Simulation summary

| compound | space group | system | method | remark | result |
|---|---|---|---|---|---|
| GaIn$_{2}$N$_{4}$Y | P$\bar{4}$2m, No. 111 | in the unit cell of YScIn$_{2}$N$_{4}$ | optB86b-vdW | - | computed minimum direct band gap 0.793 eV |
| Cu2InAlO4 | C2/m | - | DFT-PBEsol | without LO-TO splitting | highest optical phonon frequency at Γ 706 cm^-1 |
| Na2SICl3Br2 | Fmm2 | - | DFT-PBEsol | - | computed minimum direct band gap 1.336 eV |
| Ag$_{3}$GaIn$_{2}$Pd$_{3}$Pt$_{3}$ | Cmm2, No. 35 | - | WC | - | density of states N(E) averaged over approximately E$_{F}$ ± 0.4 eV 0.292 states/eV per atom |
| LiAuMoO4 | I-4 | - | DD-r2SCANH | - | computed band-gap energy 3.78 eV |
| BaCoLaO$_{4}$ | I4mm, No. 107 | - | MGGAC | - | magnetization M 0.45 Bohr magnetons per atom |
| IrKSe$_{2}$ | R3m, No. 160 | - | SevenNet-l3i5 (machine-learned potential) | without LO-TO splitting | highest optical phonon frequency at Γ 201 cm^-1 |
| B$_{6}$Ge | R$\bar{3}$m, No. 166 | - | SCAN | - | density of states N(E) averaged over approximately E$_{F}$ ± 0.4 eV 0.113 states/eV per atom |
| Al$_{2}$BaGa$_{2}$O$_{8}$Sr | P$\bar{3}$, No. 147 | - | rMS-RPBEl | doubtful | orientationally averaged effective hole mass (harmonic average) 2.522 m_e |
| ordered Cd$_{0.25}$Zn$_{0.75}$Te | R3m, No. 160 | under uniaxial strain of +4.5% in the [11$\bar{2}$0] direction | DFT-r2SCAN | - | volume per atom 30.7 Å³/atom |
| SrCaMg4Al2Sn2 | Amm2 | - | BEEF-vdW | - | density of states N(E) averaged over approximately E$_{F}$ ± 0.2 eV 0.285 states/eV per atom |
| Ag$_{3}$Al$_{6}$Zn | P$\bar{3}$m1, No. 164 | - | SevenNet-l3i5 (machine-learned potential) | - | volume per atom 16.9 Å³/atom |
| Co$_{2}$NiRuSi$_{8}$ | P4/mmm, No. 123 | +3% biaxial strain parallel to (001) | DFT-PBEsol | doubtful | total energy per atom referenced to zero strain 8.441 meV atom⁻¹ |
| PdRh$_{2}$Zn$_{3}$ | P4/mmm, No. 123 | - | HSE12s | - | density of states N(E) averaged over approximately E$_{F}$ ± 0.2 eV 0.291 states/eV per atom |
| BeK$_{3}$P$_{2}$Rb | R3m, No. 160 | - | DFT-r2SCAN | - | volume per atom 33.2 Å³/atom |
| AgInSe$_{4}$Si | I$\bar{4}$, No. 82 | - | DFT-r2SCAN | - | effective mass of electrons 0.20 m_e |
| Ge$_{3}$S$_{3}$Se$_{2}$Sn$_{3}$Te | Cm, No. 8 | - | CAM-B3LYP | doubtful: it includes the strain energy of another functional's geometry | mixing energy relative to SnGeSTe and SnGeSSe in the R3m structure -1.357 meV atom⁻¹ |
| Cd$_{3}$MgSTe$_{3}$ | R3m, No. 160 | - | DFT-PBEsol | - | lowest ω$_{opt}$(Γ) (< 0 if imaginary) 22.41 cm^-1 |
| NiAg3 | C2/m | - | PBEsol+DMFT | - | maximum long-time d-shell magnetic moment in the paramagnetic phase 0.444 μB; max. d-shell μ$_{inst}$ 1.020 μB; quasiparticle mass enhancement 2.502 |
| IrLi | P$\bar{6}$m2, No. 187 | - | DFT-r2SCAN | doubtful | ⟨v$_{F}$⟩ 4.855 10⁵ m/s |
| CuInMg | P4/nmm, No. 129 | - | DFT-PBEsol | - | lowest ω$_{opt}$(Γ) (< 0 if imaginary) 34.04 cm^-1 |
| B$_{2}$CCeNi$_{2}$ | I4/mmm, No. 139 | - | DFT-PBEsol | - | volume per atom 10.9 Å³/atom |
| AgLi$_{2}$Y$_{3}$ | P4/mmm, No. 123 | - | PET-MAD-S 1.6 (machine-learned potential) | - | bulk modulus B 37 GPa |
| stannite CdCu$_{2}$GeS$_{4}$ | - | - | DFT-PBEsol | - | second-order elastic constant C$_{13}$ 67.10 GPa; second-order elastic constant C$_{33}$ 99.47 GPa; second-order elastic constant C$_{44}$ 40.06 GPa; polycrystalline Poisson's ratio ν (Hill average) 0.336; polycrystalline longitudinal elastic wave velocity v$_{l}$ 5.038 km s⁻¹; polycrystalline transverse sound velocity 2.503 km s⁻¹ |